First-principles data

Pna21 CdP2(100) on R-3c Al2O3(11-23) by r2SCAN+rVV10 → interfacial work of separation 0.98 J/m2, minimum atom–atom distance between film and substrate 2.24 Å, interface dipole 0.37 eV
tetragonal copper dialuminide (110)/orthorhombic bismuth niobate (010) by r2SCAN+rVV10 (remark: this method failed a lab check: work of separation) → interfacial work of separation 1.85 J/m2
monoclinic AlGa3N4(010) [wurtzite (11-20)]/orthorhombic BaPdS2(010) by r2SCAN+rVV10 → interfacial work of separation 0.62 J/m2, minimum atom–atom distance between film and substrate 2.49 Å, interface dipole 1.54 eV
C49 zirconium disilicide (021)/orthorhombic Sr2Sn(001) by r2SCAN+rVV10 (remark: this method failed a lab check: work of separation) → interfacial work of separation 1.52 J/m2
trigonal tin diselenide (0001)/rhombohedral indium monoselenide (0001) by r2SCAN+rVV10 → interfacial work of separation 0.27 J/m2, minimum atom–atom distance between film and substrate 3.83 Å, interface dipole 0.11 eV
barium(110)/orthorhombic perovskite-type lanthanum scandate (100) interface by r2SCAN+rVV10 (remark: this method failed a lab check: a work of adhesion's change between two substrates) → interfacial work of separation 0.88 J/m2, min(W_sep, 2γ_metal) 0.80 J/m2, wetting angle θ 0 °
CuZn(110) on Ta-ended Ta2N(10−11) (ε-Fe2N structure) by r2SCAN+rVV10 → interfacial work of separation 3.80 J/m2, min(W_sep, 2γ_metal) 3.23 J/m2, wetting angle θ 0 °, metal–substrate distance 1.69 Å
P63/mmc Er(0001) on F-43m GaSb(110) by r2SCAN+rVV10 (remark: this method failed a lab check: work of separation) → interfacial work of separation 2.15 J/m2